Calculated properties

RuO4 on H-terminated Si(110), all top-layer Si dangling bonds capped by H, adsorbed without dissociation, 0.80/nm² by rev-vdW-DF2//r2SCAN+rVV10 (remark: not checked against measurements; at best metastable, as a reacted form is lower in r2SCAN+rVV10; a bond of the surface opens) => E_slab+ads − E_slab − E_ads,free -2.46 eV